DFT results

Calculations on a Si dangling bond (backed by three N) near the interface of SiO2 on Si3N4 (6.8 Å into the amorphous Si3N4 from interface 1) with HSE06 hybrid DFT (remark: one site in one model; a metastable level; a nearby site is lower; a lower state of another sort isn't counted; this method missed its lab check) yield a defect level (0/-1) above E<sub>V</sub> of a-Si<sub>3</sub>N<sub>4</sub> of 3.26 eV, a (0/-1) charge transition level below the CBM of amorphous Si<sub>3</sub>N<sub>4</sub> of 1.19 eV, a defect level (0/-1) above E<sub>V</sub> of a-SiO<sub>2</sub> of 5.67 eV and a (0/-1) charge transition level below the CBM of amorphous SiO<sub>2</sub> of 1.80 eV.